{"formula": "TiPd₅Si₄", "sg": "P4/mmm", "case": "with the lattice vectors of TiRu₅Si₄", "xc": "PBEsol+SOC", "density of states within about 0.2 eV of the Fermi level [states/eV per atom]": 0.540, "largest spin moment on one atom [μB]": 0.367, "largest orbital moment on one atom, in size [μB]": 0.004}
{"formula": "Ti₂RuMoN₂", "sg": "Imm2", "xc": "hybrid DFT (HSE06)", "density of states within about 0.2 eV of the Fermi level [states/eV per atom]": 0.236}
{"formula": "B2 RhY", "sg": "Pm-3m", "xc": "SCAN", "remark": "doubtful", "density of states within about 0.2 eV of the Fermi level [states/eV per atom]": 0.320, "mean Fermi velocity [10⁵ m/s]": 3.830}
{"formula": "WHfVO6", "sg": "P312", "xc": "PBEsol+SOC", "remark": "not the ground state", "density of states within about 0.2 eV of the Fermi level [states/eV per atom]": 0.257, "largest spin moment on one atom [μB]": 1.944, "largest orbital moment on one atom, in size [μB]": 0.114}